Computed values

We ran r²SCAN with semicore states on an O atom (bonded to 3 In and 1 Ga at 2.04 to 2.27 Å) in amorphous In-Ga oxide (In:Ga = 3:1) (defect-free, quenched sample 5) (remark: such values missed their lab check; a learned potential made the glass; the sign means little, as η is near 1) and found that its quadrupole coupling C_Q of ¹⁷O is 2.10 MHz.

When an O atom (bonded to 3 Ga at 1.88 to 1.94 Å) in amorphous indium gallium oxide with an atomic In:Ga ratio of 1:5 (pristine structure from quench run 5) is calculated with LAK on r²SCAN geometries (remark: such values missed their lab check; a learned potential made the glass), the quadrupole coupling C_Q of ¹⁷O is 5.90 MHz.

We ran r2SCAN on an O atom (bonded to 3 Ga; to 1 In and 2 Ga without the defect; 3.17 Å from the defect) at an O vacancy (charge 0; the missing O was bonded to 3 Ga; nearest metals Ga at 1.4 Å, Ga at 1.6 Å, Ga at 2.3 Å, In at 3.2 Å and In at 3.7 Å) in amorphous indium gallium oxide with an atomic In:Ga ratio of 1:2 (remark: such values missed their lab check; a learned potential made the glass; includes a lasting rearrangement of the glass) and found that its quadrupole coupling C_Q of ¹⁷O is 4.57 MHz and its field-gradient asymmetry η is 0.22.

We ran LAK on r²SCAN geometries on an O atom (bonded to 4 In; 2.92 Å from the defect) at an O vacancy holding two H (charge +2; as one H on metal and a hydroxyl; the missing O was bonded to 2 In and 2 Zn; nearest metals Zn at 2.2 Å, In at 2.2 Å, Zn at 2.3 Å, In at 2.6 Å and In at 2.9 Å) in amorphous In-Zn oxide (In:Zn = 2:1) (remark: such values missed their lab check; a learned potential made the glass; includes a lasting rearrangement of the glass) and found that its quadrupole coupling C_Q of ¹⁷O is 1.98 MHz.

We ran HSE06 on r²SCAN geometries on an O atom (bonded to 2 In and 1 Zn; to 2 In and 2 Zn without the defect; 2.44 Å from the defect) at an O vacancy (charge +2; the missing O was bonded to 2 In and 2 Zn; nearest metals Zn at 1.9 Å, In at 1.9 Å, Zn at 2.0 Å, In at 2.5 Å and Zn at 3.0 Å) in amorphous indium zinc oxide with an atomic In:Zn ratio of 1:2 (remark: such values missed their lab check; a learned potential made the glass) and found that its quadrupole coupling C_Q of ¹⁷O is 4.27 MHz.

We ran LAK on r²SCAN geometries on an O atom (bonded to 4 In; 3.93 Å from the defect) at interstitial H (charge -1; as a hydroxyl; nearest metals Ga at 2.6 Å, In at 2.7 Å, In at 2.7 Å, In at 2.8 Å and Ga at 3.0 Å) in amorphous indium gallium oxide with an atomic In:Ga ratio of 2:1 (remark: such values missed their lab check; a learned potential made the glass; it may ionize in a larger cell; metals trap two of the electrons, and in HSE06 such forms are almost never as stable as charge +1) and found that its quadrupole coupling C_Q of ¹⁷O is 1.56 MHz.

We ran r²SCAN with semicore states on an O atom (bonded to 2 Ga and 1 Zn at 1.87 to 2.02 Å) (the higher in coupling of 2 such) in amorphous gallium zinc oxide with an atomic Ga:Zn ratio of 2:1 (pristine structure from quench run 8) (remark: such values missed their lab check; a learned potential made the glass) and found that its quadrupole coupling C_Q of ¹⁷O is 6.24 MHz.

When an O atom (bonded to 2 In and 3 Zn; 2.79 Å from the defect) at an O vacancy with one H 2.4 Å away (charge -1; as H on metal; the missing O was bonded to 1 In and 2 Zn; the metals nearest to the vacant site are Zn at 1.5 Å, Zn at 1.6 Å, In at 2.4 Å, Zn at 2.8 Å and Zn at 2.9 Å) in amorphous mixed oxide of indium, gallium and zinc in the atomic proportions 5:1:6 is calculated with HSE06 on r²SCAN geometries (remark: such values missed their lab check; a learned potential made the glass; it may ionize in a larger cell; metals trap two of the electrons, and in HSE06 such forms are almost never as stable as charge +1), the quadrupole coupling C_Q of ¹⁷O is 4.02 MHz.

When an O atom (bonded to 4 Zn at 2.01 to 2.06 Å) in amorphous gallium zinc oxide with an atomic Ga:Zn ratio of 1:5 (pristine structure from quench run 4) is calculated with r²SCAN with semicore states (remark: such values missed their lab check; a learned potential made the glass), the quadrupole coupling C_Q of ¹⁷O is -1.92 MHz.

We ran r2SCAN on an O atom (bonded to 1 In and 2 Ga; 2.80 Å from the defect) at two interstitial H from a split H2 (charge 0; as one H on metal and a hydroxyl; the metals nearest to either H are Zn at 1.9 Å, In at 1.9 Å, Ga at 2.4 Å, In at 2.5 Å and Zn at 3.2 Å) in amorphous InGaZnO4 of low density (4.75 g/cm³) (remark: such values missed their lab check; a learned potential made the glass) and found that its quadrupole coupling C_Q of ¹⁷O is 4.94 MHz and its field-gradient asymmetry η is 0.67.

We ran HSE06 on r²SCAN geometries on an O atom (bonded to 4 In; 2.94 Å from the defect) at an O vacancy (charge 0; the missing O was bonded to 4 In; nearest metals In at 1.7 Å, In at 2.0 Å, In at 2.5 Å, In at 2.9 Å and Zn at 3.7 Å) in amorphous mixed oxide of indium, gallium and zinc in the atomic proportions 10:1:1 (remark: such values missed their lab check; a learned potential made the glass) and found that its quadrupole coupling C_Q of ¹⁷O is -2.24 MHz.

We ran r2SCAN on an O atom (bonded to 2 In and 1 Ga; 2.59 Å from the defect) at interstitial H (charge -1; as H on metal; nearest metals In at 1.8 Å, In at 2.3 Å, In at 2.7 Å, In at 3.0 Å and Ga at 3.2 Å) in amorphous mixed oxide of indium, gallium and zinc in the atomic proportions 3:1:1 (remark: such values missed their lab check; a learned potential made the glass; usually not the lowest form at this charge) and found that its quadrupole coupling C_Q of ¹⁷O is 5.33 MHz and its field-gradient asymmetry η is 0.46.

When an O atom (bonded to 1 In, 1 Ga and 1 Zn; 3.75 Å from the defect) at interstitial H (charge -1; as H on metal; nearest metals Zn at 1.6 Å, Ga at 1.9 Å, Ga at 3.0 Å, Ga at 3.1 Å and Ga at 3.2 Å) in amorphous mixed oxide of indium, gallium and zinc in the atomic proportions 1:2:1 is calculated with HSE06 on r²SCAN geometries (remark: such values missed their lab check; a learned potential made the glass; usually not the lowest form at this charge), the quadrupole coupling C_Q of ¹⁷O is 6.26 MHz.

We ran r2SCAN on an O atom (bonded to 1 In and 2 Zn; 2.72 Å from the defect) at interstitial H (charge +1; as a hydroxyl; nearest metals Zn at 2.4 Å, Ga at 2.4 Å, Zn at 2.6 Å, In at 2.7 Å and Ga at 3.3 Å) in amorphous mixed oxide of indium, gallium and zinc in the atomic proportions 1:1:4 (remark: such values missed their lab check; a learned potential made the glass; includes a lasting rearrangement of the glass) and found that its quadrupole coupling C_Q of ¹⁷O is 3.76 MHz and its field-gradient asymmetry η is 0.80.

When an O atom (bonded to 4 In at 2.12 to 2.50 Å) in amorphous In-Ga-Zn oxide (In:Ga:Zn = 3:2:1) (defect-free, quenched sample 6) is calculated with LAK on r²SCAN geometries (remark: such values missed their lab check; a learned potential made the glass), the quadrupole coupling C_Q of ¹⁷O is 3.65 MHz.

When an O atom (bonded to 3 Ga; 2.45 Å from the defect) (the higher in coupling of 2 such) at an O vacancy holding two H (charge 0; as two H on metals; the missing O was bonded to 3 Ga; nearest metals Ga at 1.9 Å, Ga at 2.2 Å, Ga at 2.6 Å, Ga at 2.7 Å and Ga at 2.9 Å) in Ga2O3 with an amorphous structure is calculated with HSE06 on r²SCAN geometries (remark: such values missed their lab check; a learned potential made the glass), the quadrupole coupling C_Q of ¹⁷O is 6.12 MHz.

When an O atom (bonded to 1 In, 2 Ga and 1 Zn; 3.09 Å from the defect) at interstitial H (charge -1; as H on metal; nearest metals Zn at 1.6 Å, Zn at 1.8 Å, In at 2.6 Å, Ga at 3.1 Å and Ga at 3.4 Å) in amorphous mixed oxide of indium, gallium and zinc in the atomic proportions 2:3:1 is calculated with LAK on r²SCAN geometries (remark: such values missed their lab check; a learned potential made the glass; usually not the lowest form at this charge; includes a lasting rearrangement of the glass), the quadrupole coupling C_Q of ¹⁷O is 3.39 MHz.

When an O atom (bonded to 3 Zn at 1.86 to 1.91 Å) in amorphous gallium zinc oxide with an atomic Ga:Zn ratio of 1:2 (pristine structure from quench run 5) is calculated with LAK on r²SCAN geometries (remark: such values missed their lab check; a learned potential made the glass), the quadrupole coupling C_Q of ¹⁷O is 4.28 MHz.

We ran r2SCAN on an O atom (bonded to 1 In, 1 Ga and 1 Zn; 2.11 Å from the defect) at interstitial H (charge +1; as a hydroxyl; nearest metals Ga at 2.5 Å, In at 2.5 Å, Ga at 2.8 Å, Zn at 2.9 Å and In at 2.9 Å) in amorphous In-Ga-Zn oxide (In:Ga:Zn = 2:1:3) (remark: such values missed their lab check; a learned potential made the glass) and found that its quadrupole coupling C_Q of ¹⁷O is 4.58 MHz and its field-gradient asymmetry η is 0.73.

We ran HSE06 on r²SCAN geometries on an O atom (bonded to 2 Ga and 1 Zn; 2.98 Å from the defect) at interstitial H (charge +1; as a hydroxyl; nearest metals Ga at 2.3 Å, Ga at 2.3 Å, Zn at 2.4 Å, Ga at 2.7 Å and Zn at 3.0 Å) in amorphous gallium zinc oxide with an atomic Ga:Zn ratio of 1:1 (remark: such values missed their lab check; a learned potential made the glass; includes a lasting rearrangement of the glass) and found that its quadrupole coupling C_Q of ¹⁷O is 4.04 MHz.

When an O atom (bonded to 2 Ga and 1 Zn at 1.77 to 1.95 Å) in amorphous mixed oxide of indium, gallium and zinc in the atomic proportions 1:4:1 (pristine structure from quench run 6) is calculated with LAK on r²SCAN geometries (remark: such values missed their lab check; a learned potential made the glass), the quadrupole coupling C_Q of ¹⁷O is 3.70 MHz.

When an O atom (bonded to 4 Zn; to 3 Zn without the defect; 3.98 Å from the defect) at interstitial H (charge -1; as a hydroxyl; nearest metals Zn at 2.6 Å, In at 2.6 Å, In at 2.9 Å, In at 2.9 Å and In at 3.0 Å) in amorphous mixed oxide of indium, gallium and zinc in the atomic proportions 2:1:2 is calculated with LAK on r²SCAN geometries (remark: such values missed their lab check; a learned potential made the glass; it may ionize in a larger cell; metals trap two of the electrons, and in HSE06 such forms are almost never as stable as charge +1), the quadrupole coupling C_Q of ¹⁷O is 3.23 MHz.

We ran HSE06 on r²SCAN geometries on an O atom (bonded to 3 In and 1 Zn; 3.72 Å from the defect) at interstitial H (charge -1; as a hydroxyl; nearest metals Zn at 2.4 Å, Zn at 2.5 Å, In at 2.7 Å, In at 3.0 Å and Zn at 3.1 Å) in amorphous In-Ga-Zn oxide (In:Ga:Zn = 5:1:3) (remark: such values missed their lab check; a learned potential made the glass; it may ionize in a larger cell; metals trap two of the electrons, and in HSE06 such forms are almost never as stable as charge +1) and found that its quadrupole coupling C_Q of ¹⁷O is 1.74 MHz.

When an O atom (bonded to 2 In and 1 Ga; 2.41 Å from the defect) at interstitial H (charge -1; as H on metal; nearest metals Ga at 1.6 Å, In at 2.0 Å, Ga at 2.7 Å, In at 2.7 Å and Ga at 3.3 Å) in amorphous indium gallium oxide with an atomic In:Ga ratio of 1:1 is calculated with HSE06 on r²SCAN geometries (remark: such values missed their lab check; a learned potential made the glass; usually not the lowest form at this charge), the quadrupole coupling C_Q of ¹⁷O is 3.91 MHz.

When an O atom (bonded to 1 In and 3 Zn; 2.76 Å from the defect) at two interstitial H from a split H2 (charge 0; as one H on metal and a hydroxyl; the metals nearest to either H are Zn at 1.6 Å, Zn at 1.7 Å, Zn at 2.5 Å, Zn at 2.5 Å and In at 2.7 Å) in amorphous indium zinc oxide with an atomic In:Zn ratio of 1:3 is calculated with HSE06 on r²SCAN geometries (remark: such values missed their lab check; a learned potential made the glass; includes a lasting rearrangement of the glass), the quadrupole coupling C_Q of ¹⁷O is 3.67 MHz.

When an O atom (bonded to 3 Zn; 2.91 Å from the defect) at interstitial H (charge -1; as H on metal; nearest metals Zn at 1.7 Å, Zn at 1.7 Å, Zn at 2.1 Å, Zn at 2.6 Å and In at 3.1 Å) in amorphous indium zinc oxide with an atomic In:Zn ratio of 1:5 is calculated with HSE06 on r²SCAN geometries (remark: such values missed their lab check; a learned potential made the glass; usually not the lowest form at this charge), the quadrupole coupling C_Q of ¹⁷O is 4.80 MHz.

When an O atom (bonded to 2 Ga and 1 Zn; 2.58 Å from the defect) at an O vacancy (charge 0; the missing O was bonded to 3 Ga; nearest metals Ga at 1.4 Å, Ga at 1.6 Å, Ga at 2.0 Å, Ga at 2.8 Å and Zn at 3.1 Å) in amorphous gallium zinc oxide with an atomic Ga:Zn ratio of 5:1 is calculated with LAK on r²SCAN geometries (remark: such values missed their lab check; a learned potential made the glass), the quadrupole coupling C_Q of ¹⁷O is 4.28 MHz.

We ran r²SCAN with semicore states on an O atom (bonded to 4 In at 2.12 to 2.24 Å) in amorphous In2O3 (defect-free, quenched sample 7) (remark: such values missed their lab check; a learned potential made the glass) and found that its quadrupole coupling C_Q of ¹⁷O is -1.63 MHz.

When an O atom (bonded to 3 In; 3.10 Å from the defect) at an O vacancy holding one H (charge -1; as H on metal; the missing O was bonded to 2 In and 1 Ga; nearest metals In at 2.0 Å, In at 2.1 Å, Ga at 2.1 Å, Zn at 2.7 Å and Zn at 3.2 Å) in amorphous mixed oxide of indium, gallium and zinc in the atomic proportions 2:1:1 is calculated with LAK on r²SCAN geometries (remark: such values missed their lab check; a learned potential made the glass; it may ionize in a larger cell; metals trap two of the electrons, and in HSE06 such forms are almost never as stable as charge +1), the quadrupole coupling C_Q of ¹⁷O is 4.89 MHz.

When an O atom (bonded to 2 In and 1 Ga at 1.79 to 2.14 Å) in amorphous mixed oxide of indium, gallium and zinc in the atomic proportions 4:1:1 (pristine structure from quench run 6) is calculated with LAK on r²SCAN geometries (remark: such values missed their lab check; a learned potential made the glass), the quadrupole coupling C_Q of ¹⁷O is 4.94 MHz.

When an O atom (bonded to 3 In and 1 Zn; to 2 In and 1 Zn without the defect; 3.00 Å from the defect) at an O vacancy (charge +2; the missing O was bonded to 4 In; nearest metals In at 2.4 Å, In at 2.4 Å, In at 2.5 Å, In at 2.6 Å and Zn at 3.7 Å) in amorphous indium zinc oxide with an atomic In:Zn ratio of 5:1 is calculated with LAK on r²SCAN geometries (remark: such values missed their lab check; a learned potential made the glass; the sign means little, as η is near 1), the quadrupole coupling C_Q of ¹⁷O is -2.58 MHz.

We ran LAK on r²SCAN geometries on an O atom (bonded to 3 In; 1.71 Å from the defect) at interstitial H (charge +1; as a hydroxyl; nearest metals Zn at 2.5 Å, Zn at 2.5 Å, In at 2.7 Å, In at 3.0 Å and In at 3.0 Å) in amorphous indium zinc oxide with an atomic In:Zn ratio of 1:1 (remark: such values missed their lab check; a learned potential made the glass) and found that its quadrupole coupling C_Q of ¹⁷O is 3.48 MHz.